Simulation summary

## bixbyite In2O3 (Ia-3), Rh on In's site, on the 8a site with 6 O neighbours at a mean 2.18 Å
r²SCAN results
remark: the spin is unsure
local moment on the Rh atom (charge +1, in its PAW sphere): 0.72 μB

## the gas-phase dissociative ionization e⁻ + SiHMe2Cl → SiHMeCl + CH3⁺ + 2 e⁻
r2SCAN-D4//ωB97X-D3(BJ) results
remark: not checked against measurements
thermochemical threshold energy at 0 K: 13.76 eV

## aqueous oxidation of the Ge-H bond of GeH(GeH3)2-H (a cluster model of germanium) by peracetic acid with HF, +3 explicit H2O, [preassociated etchant] = 1 M, one-step oxidation
LC-ωPBE-D3(BJ)/SMD//B3LYP-D4 results
remark: this method missed its lab check
Gibbs energy of the reactant complex relative to the separated reactants (25 °C): 15.6 kJ/mol
Gibbs energy of the transition state relative to the separated reactants (Ge-O forms, H-O forms, Ge-H breaks and O-O breaks, 25 °C): 139.0 kJ/mol
Gibbs energy of the product complex relative to the separated reactants (25 °C): -348.6 kJ/mol

## clean InP(001)-(2×4) with surface heterodimers, neutral S atom on P's site, surface cell area 2.77 nm²
r2SCAN+rVV10 results
remark: this method missed its lab check; includes a rearrangement of the surface
segregation energy from the seventh atomic layer to the fifth atomic layer (negative if favourable): -0.17 eV

## amorphous SiOCN containing 11 atomic percent hydrogen (modeled as Si$_{40}$O$_{40}$N$_{18}$C$_{10}$H$_{14}$), reaction Si-O + HF → Si-F + H-O of one molecule with one Si-O bond, at one 1.66 Å bond picked as typical, with the attacked Si bonded to 2 O, 1 N and 1 C, and the leaving O to 2 Si at an angle of 120° to the bond, in the product
r2SCAN+rVV10 results
remark: the glass is a bond-switching model; the attacked bond doesn't fully break
distance from the attacked Si to the leaving O: 1.87 Å
distance from the attacked Si to the molecule's F: 1.67 Å
distance from the molecule's F to the transferred H: 2.43 Å
distance from the leaving O to the transferred H: 0.98 Å

## InGaZnO$_{4}$ (indium gallium zinc oxide) (#10), ($\mathrm{Zn_{Ga}}$–$\mathrm{Zn_{Ga}}$) defect complex, Ga and Zn ordered in rows, charge -1, spin 1/2, about Cs symmetry, nucleus: In with 6 O at 2.16 to 2.21 Å, 3.28 Å from the atom with the most spin
HSE06 results
remark: the isotropic part lacks core polarization
isotropic ¹¹⁵In hyperfine coupling a: -13.1 MHz
axial ¹¹⁵In hyperfine coupling b (A∥ = a + 2b): -0.07 MHz

## 3C polytype of SiC (F-43m) with germanium substituting for 3.7% of the carbon at a dopant density of 1.8×10²¹ cm⁻³, periodic dopants in the neutral charge state, lattice vectors of the r2SCAN-relaxed undoped host, spin-orbit effects omitted
HSE06 on r2SCAN geometries results
remark: not checked against measurements; the valence band edge is ill-defined
calculated mean energy of the impurity band in the gap (above the valence band edge): 0.58 eV
calculated bottom of the impurity band in the gap (above the valence band edge): 0.15 eV
calculated top of the impurity band in the gap (above the valence band edge): 0.84 eV
filling of the impurity band in the gap: 100 %
share on Ge of the impurity band in the gap: 27 %
share on Ge's neighbors of the impurity band in the gap: 20 %

## H$_{2}$* + F* → HF* + H* over Mo(110) at an F precoverage of 10.7 per nm², 1.12 nm² surface supercell
rev-vdW-DF2 results
remark: this method missed its lab check on clean surfaces' barriers; the layer has a lower arrangement that the search missed; the clean surface's value is doubtful
energy of the transition state less that on the clean surface, both relative to the gas: 0.63 eV

## a-In–Ga–Zn–O with cation ratio In:Ga:Zn = 1:1:4, Ga atom (neighbours O at 1.81, 1.87 and 1.89 Å; H at 1.53 Å; nearest metal Ga at 3.04 Å; 1.53 Å from the defect) at interstitial H (charge -1; as H on metal; nearest metals Ga at 1.5 Å, In at 2.3 Å, Zn at 2.5 Å, Zn at 2.5 Å and Zn at 3.1 Å)
HSE06 on r2SCAN geometries results
remark: such values missed their lab check; a learned potential made the glass; usually not the lowest form at this charge; includes a lasting rearrangement of the glass
quadrupole coupling C_Q of ⁷¹Ga: -20.9 MHz
field-gradient asymmetry η: 0.25

## m-ZrO$_{2}$($\bar{1}$11) hydroxylated with 4.5 bridging OH nm⁻², HfCl4 adsorbed on a full inhibitor layer of bis(dimethylamino)dimethylsilane (bound by SiMe2(NMe2)2 + H* → SiC4H12N* + C2H7N; 2.3 per nm²), 1.33 nm² supercell, gas pressure 10 Pa
transition-state theory on rev-vdW-DF2//r2SCAN+rVV10 results
remark: not checked against measurements; the reference layer relaxed to a lower form; with estimated vibrations
log10 of the equilibrium fractional coverage by the intact molecule, ignoring reactions (250 °C): -10.5

## C$_{2}$H$_{5}$* + O* → CH$_{3}$CH* + OH* on Rh(211)
harmonic transition-state theory on RPBE//rev-vdW-DF2 results
log10 of the forward rate constant in s⁻¹ (200 °C, per site at unit coverages): -2.9
log10 of the forward rate constant in s⁻¹ (300 °C, per site at unit coverages): -0.3
log10 of the forward rate constant in s⁻¹ (400 °C, per site at unit coverages): 1.6
log10 of the backward rate constant in s⁻¹ (300 °C, per site at unit coverages): -3.0

## amorphous HfO$_{2}$ surface with an OH density of 6.7 nm⁻², reaction AlMe2(OiPr) → AlMe(OiPr)* + Me* (AlMe2(OiPr) = isopropoxodimethylaluminium), 1.19 nm² surface unit cell
ωB97M-V//r2SCAN+rVV10 results
remark: r2SCAN+rVV10 missed its lab check on barriers; includes a rearrangement of the surface; one patch of a glass that a learned potential made
activation barrier (from the adsorbed state): 0.86 eV

## Cu interstitial in hydrogenated amorphous silicon carbonitride (a-SiCN:H, 21 at.% H), charge state +2, E$_{F}$ at midgap, averaged over the lowest-energy site of each cell
PBEsol on r2SCAN geometries results
remark: not checked against measurements; the glass is a bond-switching model; the guest binds to a flaw of the glass in some cells; an electronic state is unsure; the glass settled further in some cells
solution energy (against bulk Cu): 3.00 eV
solution energy (against a free Cu atom): -1.08 eV

## the gas-phase dissociative electron attachment e⁻ + Mg(NMe2)2 → Mg(NMe2) + NMe2⁻
B2GP-PLYP-D3(BJ)//ωB97X-D3(BJ) results
remark: not checked against measurements
thermochemical threshold energy at 0 K: 2.38 eV

## 4H-SiC (P63mc), Ag on C's site, on the 2b site with 4 Si neighbours at a mean 1.88 Å
r2SCAN with HSE06 band edges results
remark: less sure for a partly filled d or f shell; a lower state may be missing; the host's gap may be too narrow
transition level above valence band (+2/+1): 1.76 eV
transition level below conduction band (+2/+1): 1.38 eV

## hydroxylated α-Al$_{2}$O$_{3}$(0001) (15.3 bridging OH/nm²), O atom (in a molecule with no bond to the surface; bonded to C; accepting 2 H bonds from O) of intact adsorbed acetylacetone (enol), 0.73 nm⁻² coverage
PBEsol ΔSCF on r2SCAN+rVV10 geometries results
remark: less sure, as electrons probably drifted into a level that the hole pulls down
core-level O 1s binding energy (from the vacuum level of the adsorbate-free surface, calibrated to one measured line): 536.49 eV
core-level O 1s binding-energy shift (relative to the substrate's own line): 2.15 eV

## clean (110) surface of tungsten, C atom (bonded to H and 2 C, and to 2 W of the surface; one of 2 alike) of intact adsorbed pyrrole, 0.88 nm⁻² coverage
r2SCAN on r2SCAN+rVV10 geometries results
Bader charge of C (ground state): -0.36 e
Bader charge of C (with the core hole, counting its charge): -1.20 e
adsorbate's gain of Bader electrons with the core hole (which overstates the charge transfer): 0.81

## bixbyite yttrium sesquioxide, $\mathrm{v_{Y}}$, charge 0, spin 1/2, on the Y site with 6 O at a mean 2.28 Å, about C2 symmetry, nucleus: Y with 6 O at 2.16 to 2.57 Å, 2.57 Å from the atom with the most spin, mean of 2 alike
PBEsol on HSE06 geometries results
remark: the isotropic part lacks core polarization
isotropic ⁸⁹Y hyperfine coupling a: 1.35 MHz
axial ⁸⁹Y hyperfine coupling b (A∥ = a + 2b): -0.23 MHz

## Al3Ni (Pnma), jump of one host Ni atom into a neighboring Ni vacancy, 3.77 Å jump with fractional vector 0.5, 0, -0.39
PBEsol + a wind-force scattering model results
remark: the same calculation in r2SCAN missed its lab check; its sign is often wrong in transition metals; the jump passes through an intermediate minimum
electron-wind coefficient K, the wind's effective charge times the resistivity (negative if pushed along the electron flow) (current along the jump): -251 μΩ cm

## electron-impact ion-pair formation from gas-phase WHCl$_{2}$ giving WHCl⁺ and Cl⁻
B2GP-PLYP-D3(BJ)//ωB97X-D3(BJ) results
remark: not checked against measurements
thermochemical threshold energy at 0 K: 9.17 eV

## a-In–Ga–Zn–O with cation ratio In:Ga:Zn = 4:1:1, In atom (bonded to 5 O; 3.65 Å from the defect) at interstitial H (charge +1; as a hydroxyl; nearest metals In at 2.7 Å, In at 2.7 Å, In at 2.8 Å, In at 3.0 Å and In at 3.1 Å)
LAK on r2SCAN geometries results
remark: such values missed their lab check, which had only other elements; a learned potential made the glass; the structure isn't a minimum in HSE06; includes a lasting rearrangement of the glass
quadrupole coupling C_Q of ¹¹⁵In: 209 MHz

## amorphous In-Ga oxide (In:Ga = 1:1), Ga atom (with a share of the trapped electrons; neighbours O at 1.86, 1.91 and 1.93 Å; nearest metal Ga at 2.43 Å; 2.97 Å from the defect) at interstitial H (charge -1; as a hydroxyl; nearest metals Ga at 2.4 Å, In at 2.6 Å, Ga at 2.9 Å, Ga at 3.0 Å and Ga at 3.1 Å)
HSE06 ΔSCF on r2SCAN geometries results
remark: not checked against measurements; a learned potential made the glass; metals trap two of the electrons, and in HSE06 such forms are almost never as stable as charge +1; includes a lasting rearrangement of the glass; without the cell's charged background, about 0.2 eV higher per unit of positive charge
core-level Ga 2p binding-energy shift (relative to its element's mean in the defect-free film): -0.38 eV

## gas-phase reaction SiH3Et → SiH4 + C2H4
transition-state theory on ωB97M-V//PBE0-D3(BJ) results
remark: not checked against measurements
log10 of the high-pressure rate constant in s⁻¹ (200 °C): -24.2
log10 of the high-pressure rate constant in s⁻¹ (300 °C): -17.7
log10 of the high-pressure rate constant in s⁻¹ (400 °C): -13.2

## the 180° domain wall on (010) in polar orthorhombic (Pca21) Hf0.125Zr0.875O2, with the tetragonal pattern reversed and the polar layers in register, which is locally Pbca, one random arrangement of 168 sites
r2SCAN+rVV10 results
lattice constant a (of a single domain): 5.265 Å
lattice constant b (of a single domain): 5.056 Å
lattice constant c (of a single domain): 5.078 Å